Within DFT (PBEsol), Sn9Si [R3m] (+3% biaxial strain in the (0001) plane) is found to have a DOS near EF (about ±0.2 eV) of 0.104 states/eV per atom, an elastic strain energy of 16.25 meV per atom and a mean in-plane stress σ∥ (positive = tensile) of 2.436 GPa.
ZrHfCSi [Pmn21] was studied in v2-sregTM, where its DOS near EF (about ±0.2 eV) equals 0.473 states/eV per atom.
Within HSE06 hybrid DFT, PdPtFe2 [P4/mmm] (+1.6% biaxial strain in the (001) plane) is found to have a DOS near EF (about ±0.2 eV) of 0.376 states/eV per atom, a DOS spin polarization near EF of -57.22 %, a largest local magnetic moment (spin contribution) of 3.536 μB, an elastic strain energy of 1.240 meV per atom and a mean in-plane stress σ∥ (positive = tensile) of 1.022 GPa.
Within HSE06 hybrid DFT, Ca2Ga3 [Immm] (on the lattice of Ca2Al3) is found to have a DOS near EF (about ±0.2 eV) of 0.464 states/eV per atom.